{"formula": "cubic copper (Cu)", "sg": "Fm-3m, #225", "case": "substitutional Ni-S pair (both on Cu sites), 108-site supercell, 3.66 Å apart, on lattice sites 3.57 Å apart, sharing 4 host neighbours", "xc": "r²SCAN", "excess relaxation volume of the pair over the two separated defects combined [Å3]": -0.2, "maximum host-atom displacement [Å]": 0.04, "Bader charge on Ni [e]": -0.08, "nearest Ni–Cu separation [Å]": 2.50, "distance of the nickel atom from its nominal lattice position [Å]": 0.04, "Bader charge on S [e]": -0.75}